First-principles data

Task: estimate the r2SCAN+rVV10//rev-vdW-DF2 result for the reaction Ir(C2H4)2* → Ir(C2H4)* + C2H4* on Ir(111) (remark: the same calculation in rev-vdW-DF2 missed its lab check).
Answer: barrier height from the adsorbed reactant to the transition state 0.28 eV